Computed values

| Compound | Space group | System | Theory | Remark | Result |
|---|---|---|---|---|---|
| monoclinic AlScIn$_{2}$O$_{6}$ | No. 8 | -1% uniaxial strain along [100] | LDA | doubtful | hole mass (harmonic mean over directions) 2.843 m_e |
| monoclinic TiGeN$_{2}$O | No. 8 | +1.5% shear strain between [001] and [010] | revPBE | - | hole mass (harmonic mean over directions) 1.532 m_e |
| LaHfNO2 | Pmma | on the lattice of LaTiNO2 | PBE | - | hole mass (harmonic mean over directions) 0.554 m_e |
| SnSi7C8 | R3m | - | rSCAN | - | hole mass (harmonic mean over directions) 0.606 m_e |
| MgZnO2 | Pmn21 | - | PBE+D3(BJ) | doubtful | hole mass (harmonic mean over directions) 0.883 m_e |
| β-Si$_{3}$N$_{4}$ | - | -3% uniaxial strain along [1-100] | PBEsol+D3(BJ) | - | hole mass (harmonic mean over directions) 0.982 m_e; energy relative to the unstrained cell 8.978 meV/atom; uniaxial stress, positive in tension -8.861 GPa |
| WMoSe2Te2 | P3m1 | -0.5% biaxial strain in the (0001) plane | r²SCAN+rVV10 | - | hole mass (harmonic mean over directions) 1.004 m_e |
| monoclinic Ga$_{2}$AgNaS$_{4}$ | No. 12 | at 1 GPa | PBEsol | - | hole mass (harmonic mean over directions) 0.668 m_e |